GGA-PBEsol run on HfZr2Ta2N5 [R-3m] finished: heat of formation = -1.6 eV atom⁻¹
DFT-LDA run on Mg2SbS2 [P6_3/mmc] (remark: doubtful: it includes the strain energy of another functional's geometry) finished: heat of formation = -0.6 eV atom⁻¹
r²SCAN run on B2NSb [P-6m2] (remark: doubtful: it includes the strain energy of another functional's geometry) finished: heat of formation = 1.6 eV atom⁻¹
GGA-PBEsol run on Ga4AlSb5 [I-4] finished: heat of formation = -0.1 eV atom⁻¹